Calculated properties

Crystal	Space group	Case	Theory	Formation energy E_f [eV]
LiZnTi4O8	F-43m	neutral O vacancy, O-rich	r2SCAN meta-GGA	4.98
Be3TaN3	P63/mmc	neutral N vacancy, N-rich	r2SCAN meta-GGA	2.65
monoclinic Cu₂B₂O₃I₂	C2	neutral Cu vacancy, Cu-rich	r2SCAN meta-GGA	-0.14
monoclinic K₁₆BiV₁₅O₄₈	Pm	neutral O vacancy, O-rich	r2SCAN meta-GGA	-0.74
monoclinic Li₂GeO₃	C2/m	neutral O vacancy, O-rich	r2SCANh	5.41
cubic CaCu₃Ti₄O₁₂	Im3̄	neutral O vacancy, O-rich	r2SCAN meta-GGA	3.69
cubic CoNi₃Al₄	Im3̄m	neutral Co vacancy, Co-rich	r2SCAN meta-GGA	0.84
triclinic Ca₂PbSnSi₂O₁₀	P1̄	neutral O vacancy, O-rich	B3LYP	1.86
tetragonal LaBiO₂Se	P4/mmm	neutral Bi vacancy, Bi-rich	r2SCAN meta-GGA	3.34
orthorhombic Sc₂HfSiO₄(AsO₄)₂	Imma	neutral O vacancy, O-rich	r2SCAN meta-GGA	1.99
monoclinic Mo₆Ni₃GeN₂	C2	neutral N vacancy, N-rich	r2SCAN meta-GGA	1.22
layered LiNbO₂	-	neutral Nb vacancy, Nb-rich	r2SCAN meta-GGA	3.90
rhombohedral Na₂MnPt₃	R3̄m	neutral Mn vacancy, Mn-rich	r2SCAN meta-GGA	1.27
trigonal BiAl(BO₃)₂	P3̄1c	neutral O vacancy, O-rich	r2SCAN meta-GGA	6.02
triclinic Li₈NbO₆	P1̄	neutral O vacancy, O-rich	r2SCAN meta-GGA	6.77
rhombohedral TiNb₂C₂	R3̄m	neutral C vacancy, C-rich	r2SCAN meta-GGA	2.49
51R-SiC	R3m	neutral Si vacancy, Si-rich	r2SCAN meta-GGA	7.56
triclinic SrLa₃Al₂Ir₂O₁₂	P1	neutral O vacancy, O-rich	r2SCAN meta-GGA	3.86
orthorhombic LiPr₄AgO₈	Cmmm	neutral O vacancy, O-rich	r2SCAN meta-GGA	1.82
Ni3Ta7O20	Cmmm	neutral O vacancy, O-rich	r2SCAN meta-GGA	4.80
rhombohedral Nb₂CuAl₃	R3̄m	neutral Cu vacancy, Cu-rich	r2SCAN meta-GGA	2.07
tetragonal SrCu₂O₂	I4₁/amd	neutral Cu vacancy, Cu-rich	r2SCAN meta-GGA	0.95
Hg2CdS3	Cc	neutral Cd vacancy, Cd-rich	r2SCAN+rVV10	3.29
hexagonal Sc₂ZrN	P6₃/mmc	neutral N vacancy, N-rich	r2SCAN meta-GGA	4.63
Ca5Sn2Te8	Immm	neutral Ca vacancy, Ca-rich	r2SCAN meta-GGA	4.42
triclinic Al₄O₃(AsO₄)₂	P1̄	neutral O vacancy, O-rich	r2SCAN meta-GGA	2.45
hexagonal BaPtSb	P6̄m2	neutral Ba vacancy, Ba-rich	r2SCAN meta-GGA	4.47
monoclinic MnScHf₃N₅	Cm	neutral Mn vacancy, Mn-rich	r2SCAN meta-GGA	0.15
trigonal SnV₂O₆	P3̄1m	neutral O vacancy, O-rich	r2SCAN meta-GGA	4.03
monoclinic CeFeGe₂	P2₁/m	neutral Fe vacancy, Fe-rich	r2SCAN meta-GGA	0.43
Bi4Ti9O18	P-1	neutral O vacancy, O-rich	DFT (PBEsol)	5.36
triclinic Na₄Li₃Ag₂Mg₃Te₈	P1	neutral Na vacancy, Na-rich	r2SCAN meta-GGA	2.24